Calculated properties

Within DFT-PBEsol, InAgTiZr [P4mm] is found to have a resistivity at 300 K of 29.3 μΩ cm.
Pt3RhMo4 [Amm2] was studied in DFT-HSE06, where its density of states within about 0.2 eV of the Fermi level equals 0.431 states/eV per atom.